{"compound": "antiphase boundary on (1 0 0) with displacement vector 1/3[0 0 1] in C11b WSi2", "method": "PBEsol + Landauer transport", "remark": "the same calculation in r2SCAN missed its lab check on pure metals' clean boundaries; sensitive to the cell, as the crystal has few channels", "specific resistance [fΩ m²]": 7.44, "mean electron reflection probability [%]": 50.2, "Landauer conductance per area [×10¹⁵ S/m²]": 0.06745}
{"compound": "the Σ83 (735)[11-2] symmetric tilt grain boundary in fcc Au", "method": "r2SCAN + Landauer transport", "remark": "this method missed its lab check", "specific resistance [fΩ m²]": 0.299, "mean electron reflection probability [%]": 20.7, "Landauer conductance per area [×10¹⁵ S/m²]": 0.6914}
{"compound": "the bcc Mo(110) / 7.2 N atoms per nm² / hcp Ru(0001) junction", "system": "listed from the bottom up, matched at 14:15 surface cells, strained by up to 1.4%, each crystal's close-packed rows turned from the last one's by 11°", "method": "PBEsol + Landauer transport", "remark": "the same calculation in r2SCAN missed its lab check on sharp joins of pure metals; an idealized interface", "specific resistance [fΩ m²]": 1.10, "mean electron reflection probability (incident from the lower Mo) [%]": 54.8, "mean electron reflection probability (incident from the upper Ru) [%]": 66.7, "Landauer conductance per area [×10¹⁵ S/m²]": 0.5520}
{"compound": "Ru-rich APB in CsCl-structure RuAl, boundary plane (2 1 0), APB vector 1/2[1 -1 1]", "method": "r2SCAN + Landauer transport", "remark": "this method missed its lab check on pure metals' clean boundaries", "specific resistance [fΩ m²]": 1.91, "mean electron reflection probability [%]": 71.9, "Landauer conductance per area [×10¹⁵ S/m²]": 0.3762}
{"compound": "fcc Cu(111) / L10 TiAl(101) junction", "system": "bottom-to-top order, 18:7 surface-cell match, maximum strain 1%, 19° twist between close-packed rows of successive crystals", "method": "LDA + Landauer transport", "remark": "the same calculation in r2SCAN missed its lab check on sharp joins of pure metals; an idealized interface; its magnetic state is unsure", "specific resistance [fΩ m²]": 1.11, "mean electron reflection probability (incident from the lower Cu) [%]": 57.9, "mean electron reflection probability (incident from the upper TiAl) [%]": 46.2, "Landauer conductance per area [×10¹⁵ S/m²]": 0.4696}
{"compound": "Σ61 (650)[001] symmetric tilt grain boundary in fcc Al", "method": "LAK + Landauer transport", "remark": "the same calculation in r2SCAN missed its lab check", "specific resistance [fΩ m²]": 0.262, "mean electron reflection probability [%]": 26.0, "Landauer conductance per area [×10¹⁵ S/m²]": 0.9920}
{"compound": "Σ17 (530)[001] symmetric tilt grain boundary in bcc Mo", "method": "LAK + Landauer transport", "remark": "the same calculation in r2SCAN missed its lab check", "specific resistance [fΩ m²]": 0.942, "mean electron reflection probability [%]": 52.1, "Landauer conductance per area [×10¹⁵ S/m²]": 0.5534}
{"compound": "Σ9 (771)/(-5-57)[1-10] asymmetric tilt grain boundary in rock-salt TiN", "method": "r2SCAN + Landauer transport", "remark": "this method missed its lab check on pure metals' clean boundaries; a lower structure may exist; may not be converged", "specific resistance [fΩ m²]": 1.40, "mean electron reflection probability (incident from the (771) grain) [%]": 63.6, "mean electron reflection probability (incident from the (-5-57) grain) [%]": 64.9, "Landauer conductance per area [×10¹⁵ S/m²]": 0.4601}
{"compound": "bcc Mo/C49 ZrSi2 interface with Mo(110) ∥ ZrSi2(001) as the contact planes", "system": "bottom-to-top order, 12:3 surface-cell match, maximum strain 1.9%, 17° twist between close-packed rows of successive crystals", "method": "r2SCAN + Landauer transport", "remark": "this method missed its lab check on sharp joins of pure metals; an idealized interface; may not be converged", "specific resistance [fΩ m²]": 3.19, "mean electron reflection probability (incident from the lower Mo) [%]": 82.7, "mean electron reflection probability (incident from the upper ZrSi2) [%]": 46.4, "Landauer conductance per area [×10¹⁵ S/m²]": 0.2021}
{"compound": "fcc Cu(111)/NaCl-type HfN(001) (4 atomic layers)/fcc Cu(111) stack", "system": "bottom to top, 15:8:15 surface-cell matching, strain up to 1.8%, close-packed rows parallel, leads aligned", "method": "r2SCAN + Landauer transport", "remark": "this method missed its lab check on sharp joins of pure metals; an idealized interface", "specific resistance [fΩ m²]": 3.19, "mean electron reflection probability [%]": 78.1, "Landauer conductance per area [×10¹⁵ S/m²]": 0.2445}
{"compound": "[1-10] asymmetric tilt boundary Σ3(55-4)/(-1-18) in BCC W", "method": "LAK + Landauer transport", "remark": "the same calculation in r2SCAN missed its lab check", "specific resistance [fΩ m²]": 1.54, "mean electron reflection probability (incident from the (55-4) grain) [%]": 52.5, "mean electron reflection probability (incident from the (-1-18) grain) [%]": 55.0, "Landauer conductance per area [×10¹⁵ S/m²]": 0.3494}
{"compound": "the Σ9 (5 5 11)/(1 1 13)[1-10] asymmetric tilt grain boundary in fcc Cu", "method": "LAK + Landauer transport", "remark": "the same calculation in r2SCAN missed its lab check; may depend on the cell's size", "specific resistance [fΩ m²]": 0.128, "mean electron reflection probability (incident from the (5 5 11) grain) [%]": 13.2, "mean electron reflection probability (incident from the (1 1 13) grain) [%]": 11.8, "Landauer conductance per area [×10¹⁵ S/m²]": 0.9798}
{"compound": "MoSi2(110)/TiN(111)/MoSi2(110) trilayer (C11b MoSi2, 7 atomic layers of Ti-terminated rock-salt TiN)", "system": "bottom-to-top order, 3:7:3 commensurate interface supercell (surface cells per layer), max. strain 0.8%, layer-to-layer twist of close-packed rows 19°, then 19°", "method": "r2SCAN + Landauer transport", "remark": "this method missed its lab check on sharp joins of pure metals; an idealized interface; sensitive to the cell, as the crystal has few channels", "specific resistance [fΩ m²]": 10.8, "mean electron reflection probability [%]": 54.9, "Landauer conductance per area [×10¹⁵ S/m²]": 0.05064}
{"compound": "Ta-terminated rock-salt TaN(111) / C54 TiSi2(001) junction", "system": "lowermost crystal listed first, lattice-matched at 7:3 surface cells with up to 0.3% strain, close-packed rows rotated in plane by 18° from the preceding crystal's, axes a, b, c in order of increasing length", "method": "PBEsol + Landauer transport", "remark": "the same calculation in r2SCAN missed its lab check on sharp joins of pure metals; an idealized interface", "specific resistance [fΩ m²]": 2.32, "mean electron reflection probability (incident from the lower TaN) [%]": 83.3, "mean electron reflection probability (incident from the upper TiSi2) [%]": 47.8, "Landauer conductance per area [×10¹⁵ S/m²]": 0.2819}
{"compound": "Σ33 (441)[1-10] symmetric tilt grain boundary in bcc Ta", "method": "r2SCAN + Landauer transport", "remark": "this method missed its lab check; may depend on the cell's size", "specific resistance [fΩ m²]": 0.775, "mean electron reflection probability [%]": 57.0, "Landauer conductance per area [×10¹⁵ S/m²]": 0.7363}
{"compound": "the hcp Ru(0001) / Hf-terminated CuAl2-type Hf2Si(110) junction", "system": "listed from the bottom up, matched at 4:1 surface cells, strained by up to 2.3%, each crystal's close-packed rows turned from the last one's by 27°", "method": "PBEsol + SOC + Landauer transport", "remark": "the same calculation in r2SCAN missed its lab check on sharp joins of pure metals; an idealized interface", "specific resistance [fΩ m²]": 5.04, "mean electron reflection probability (incident from the lower Ru) [%]": 91.5, "mean electron reflection probability (incident from the upper Hf2Si) [%]": 52.4, "Landauer conductance per area [×10¹⁵ S/m²]": 0.1428}
{"compound": "the B20 CoSi(001) / about 10 Å of melt-quenched TaN / B20 CoSi(001) junction", "system": "mean of 3 small samples, listed from the bottom up, close-packed rows parallel", "method": "r2SCAN + Landauer transport", "remark": "this method missed its lab check on sharp joins of pure metals; a learned potential made the glass; sensitive to the cell, as the crystal has few channels", "specific resistance [fΩ m²]": 91.5}
{"compound": "C11b WSi2(110) / 4 atomic planes of bcc Ta(110) / C11b WSi2(110) junction", "system": "bottom-to-top order, 3:7:3 commensurate interface supercell (surface cells per layer), max. strain 1.9%, layer-to-layer twist of close-packed rows 6°, then 6°", "method": "r2SCAN + Landauer transport", "remark": "this method missed its lab check on sharp joins of pure metals; an idealized interface; sensitive to the cell, as the crystal has few channels", "specific resistance [fΩ m²]": 9.13, "mean electron reflection probability [%]": 54.4, "Landauer conductance per area [×10¹⁵ S/m²]": 0.05961}
{"compound": "bcc Mo(110) / 7.5 Cl atoms per nm² / CsCl-type NiAl(110) junction", "system": "bottom-to-top order, 9:6 surface-cell match, maximum strain 2.5%, 16° twist between close-packed rows of successive crystals", "method": "LAK + Landauer transport", "remark": "the same calculation in r2SCAN missed its lab check on sharp joins of pure metals; an idealized interface", "specific resistance [fΩ m²]": 3.28, "mean electron reflection probability (incident from the lower Mo) [%]": 78.0, "mean electron reflection probability (incident from the upper NiAl) [%]": 77.5, "Landauer conductance per area [×10¹⁵ S/m²]": 0.2371}
{"compound": "the asymmetric 59° grain boundary (-9 3 4)/(7 -1 -16) in C11b MoSi2", "method": "r2SCAN + Landauer transport", "remark": "this method missed its lab check on pure metals' clean boundaries; sensitive to the cell, as the crystal has few channels; a form of nearly equal energy has another resistance", "specific resistance [fΩ m²]": 20.9, "mean electron reflection probability (incident from the (-9 3 4) grain) [%]": 70.5, "mean electron reflection probability (incident from the (7 -1 -16) grain) [%]": 74.7, "Landauer conductance per area [×10¹⁵ S/m²]": 0.03469}
{"compound": "hcp Ru(0001) / ~10 Å melt-quenched Ta2ON / hcp Ru(0001) junction", "system": "best of 3 small samples by total energy, bottom/middle/top order, close-packed rows ∥ close-packed rows", "method": "PBEsol + Landauer transport", "remark": "the same calculation in r2SCAN missed its lab check on sharp joins of pure metals; a learned potential made the glass", "specific resistance [fΩ m²]": 5.26, "mean electron reflection probability [%]": 89.8, "Landauer conductance per area [×10¹⁵ S/m²]": 0.1707}
{"compound": "D513 Ni2Al3(11-20) / 4 atomic planes of hcp Ru(0001) / D513 Ni2Al3(11-20) junction", "system": "bottom-to-top order, 2:11:2 commensurate interface supercell (surface cells per layer), max. strain 3%, layer-to-layer twist of close-packed rows 2°, then 2°", "method": "r2SCAN + Landauer transport", "remark": "this method missed its lab check on sharp joins of pure metals; an idealized interface", "specific resistance [fΩ m²]": 3.17, "mean electron reflection probability [%]": 63.9, "Landauer conductance per area [×10¹⁵ S/m²]": 0.2015}
{"compound": "the bcc W(110) / 3 atomic planes of Ta-terminated rock-salt TaN(111) / fcc Cu(111) junction", "system": "listed from the bottom up, matched at 10:9:12 surface cells, strained by up to 4.1%, each crystal's close-packed rows turned from the last one's by 0° then 29°", "method": "PBEsol + SOC + Landauer transport", "remark": "the same calculation in r2SCAN missed its lab check on sharp joins of pure metals; an idealized interface", "specific resistance [fΩ m²]": 2.78, "mean electron reflection probability (incident from the lower W) [%]": 66.7, "mean electron reflection probability (incident from the upper Cu) [%]": 76.8, "Landauer conductance per area [×10¹⁵ S/m²]": 0.2577}
{"compound": "the (301) twin boundary in MnP-type NiSi", "method": "LAK + Landauer transport", "remark": "the same calculation in r2SCAN missed its lab check on pure metals' clean boundaries", "specific resistance [fΩ m²]": 1.25, "mean electron reflection probability [%]": 44.5, "Landauer conductance per area [×10¹⁵ S/m²]": 0.3564}
{"compound": "antiphase boundary on (0 0 1) with displacement vector 1/2[1 -1 0] in L12 Al3Li", "method": "LAK + Landauer transport", "remark": "the same calculation in r2SCAN missed its lab check on pure metals' clean boundaries", "specific resistance [fΩ m²]": 0.416, "mean electron reflection probability [%]": 27.2, "Landauer conductance per area [×10¹⁵ S/m²]": 0.6549}
{"compound": "the Σ3 (11 11 -1)/(115)[1-10] asymmetric tilt grain boundary in fcc Ir", "method": "LAK + Landauer transport", "remark": "the same calculation in r2SCAN missed its lab check; may include another fault beside the boundary", "specific resistance [fΩ m²]": 0.340, "mean electron reflection probability (incident from the (11 11 -1) grain) [%]": 39.9, "mean electron reflection probability (incident from the (115) grain) [%]": 40.9, "Landauer conductance per area [×10¹⁵ S/m²]": 1.186}
{"compound": "Σ17 (410)[001] symmetric tilt grain boundary in CsCl-type NiAl", "method": "r2SCAN + Landauer transport", "remark": "this method missed its lab check on pure metals' clean boundaries", "specific resistance [fΩ m²]": 0.607, "mean electron reflection probability [%]": 37.6, "Landauer conductance per area [×10¹⁵ S/m²]": 0.6195}
{"compound": "Σ11 (332)[1-10] symmetric tilt grain boundary in CsCl-type IrAl", "method": "PBEsol + SOC + Landauer transport", "remark": "the same calculation in r2SCAN missed its lab check on pure metals' clean boundaries; may not be converged", "specific resistance [fΩ m²]": 12.1, "mean electron reflection probability [%]": 78.8, "Landauer conductance per area [×10¹⁵ S/m²]": 0.06509}
{"compound": "non-symmetric 103° GB on (1 3 -3)_1/(2 0 -3)_2 in TiSi2 (Strukturbericht C54)", "system": "in the a<b<c setting", "method": "LAK + Landauer transport", "remark": "the same calculation in r2SCAN missed its lab check on pure metals' clean boundaries; a form of nearly equal energy has another resistance", "specific resistance [fΩ m²]": 1.42, "mean electron reflection probability [%]": 47.1, "Landauer conductance per area [×10¹⁵ S/m²]": 0.3311}
{"compound": "Σ3 (55-1)/(117)[1-10] asymmetric tilt grain boundary in rock-salt HfN", "method": "PBEsol + Landauer transport", "remark": "the same calculation in r2SCAN missed its lab check on pure metals' clean boundaries", "specific resistance [fΩ m²]": 1.72, "mean electron reflection probability (incident from the (55-1) grain) [%]": 67.1, "mean electron reflection probability (incident from the (117) grain) [%]": 64.8, "Landauer conductance per area [×10¹⁵ S/m²]": 0.3826}
{"compound": "hcp Ru bicrystal boundary of symmetric tilt type, GB plane (11-23), tilt axis [1-100]", "method": "PBEsol + Landauer transport", "remark": "the same calculation in r2SCAN missed its lab check", "specific resistance [fΩ m²]": 0.647, "mean electron reflection probability [%]": 52.8, "Landauer conductance per area [×10¹⁵ S/m²]": 0.8167}
{"compound": "the hcp Ru(0001) / 7 atomic planes of N-terminated rock-salt TiN(111) / CsCl-type RuAl(110) junction", "system": "listed from the bottom up, matched at 12:10:6 surface cells, strained by up to 3.8%, each crystal's close-packed rows turned from the last one's by 27° then 21°", "method": "r2SCAN + Landauer transport", "remark": "this method missed its lab check on sharp joins of pure metals; an idealized interface; it has moments that may be an artifact", "specific resistance [fΩ m²]": 2.16, "mean electron reflection probability (incident from the lower Ru) [%]": 78.9, "mean electron reflection probability (incident from the upper RuAl) [%]": 74.0, "Landauer conductance per area [×10¹⁵ S/m²]": 0.3531}